{"compound": "orthorhombic Nb2TaMo intermetallic", "space_group": "Pmmm", "method": "PET-OMAD-S (machine-learned potential)", "bulk modulus [GPa]": 177}
{"compound": "TiCrN", "space_group": "P4/nmm", "method": "PET-OMat-S (machine-learned potential)", "bulk modulus [GPa]": 237}
{"compound": "cubic NiAlP (nickel aluminum phosphide)", "space_group": "F-43m", "method": "DFT-LDA", "bulk modulus [GPa]": 159}
{"compound": "Sc4P3Se", "space_group": "Pm-3m", "method": "DFT-LDA", "bulk modulus [GPa]": 110}